Computed values

At the ωB97M-V/SMD//B3LYP-D4 with 12 explicit outer waters level, [PtCl(H2O)3]⁺ + Cl⁻ ⇌ [PtCl2(H2O)2] + H2O in water (remark: this method missed its lab check; the method's mean absolute error on like measurements is 1.8 log units) shows a decadic logarithm of the complexation constant at 25 °C of 3.5 and a standard reaction free energy ΔG° at 25 °C of -19.8 kJ mol⁻¹. At the r²SCAN ΔSCF level, an In atom (with a share of the trapped electrons; neighbours O at 2.13, 2.20, 2.22, 2.28 and 2.59 Å; nearest metal In at 2.87 Å; 2.07 Å from the defect) at an O vacancy (charge 0; the missing O was bonded to 2 In and 2 Ga; nearest metals In at 2.1 Å, In at 2.1 Å, Ga at 2.1 Å, Ga at 2.4 Å and In at 3.5 Å) in amorphous In-Ga-Zn oxide (In:Ga:Zn = 3:2:1) (remark: not checked against measurements; a learned potential made the glass) shows a core-electron binding energy shift ΔCEBE of In 3d from the In mean in the defect-free film of -0.50 eV. At the transition-state theory with Eckart tunneling on CCSD(T)//ωB97X-D3(BJ) level, the homogeneous gas-phase protolytic reaction between TiCl4 and H2O2 producing Ti(OOH)Cl3 and HCl (remark: the same calculation in ωB97M-V missed its lab check on rates; its basis overbinds saddles with such heavy atoms, so the barrier is probably too low) shows a log10(k∞/cm³ molecule⁻¹ s⁻¹) at 100 °C of -18.3, a log10(k∞/cm³ molecule⁻¹ s⁻¹) at 200 °C of -17.4, a log10(k∞/cm³ molecule⁻¹ s⁻¹) at 300 °C of -16.8 and a log10(k∞/cm³ molecule⁻¹ s⁻¹) at 400 °C of -16.3. At the transition-state theory on rev-vdW-DF2//r²SCAN+rVV10 level, the reaction MoO2Br2 → MoO2Br2(HO)* (in which the surface's Si-O bond parts, with what it took from the surface in brackets) on beta-Si3N4 (0001) with 6.0 OH and 6.0 NH groups per nm² (surface cell area 1.50 nm², p = 10 Pa) (remark: this method missed its lab check on sticking probabilities; the slab has a lower form; with estimated vibrations) shows a log10 of the surface reaction rate constant relative to the adsorbed state, k in s⁻¹, T = 250 °C of -0.5.